Task: estimate the DFT (r2SCAN) result for monoclinic Pd3NaAg2O6 (No. 10).
Answer: average Na-site bond length (4 nearest neighbors) 2.237 angstrom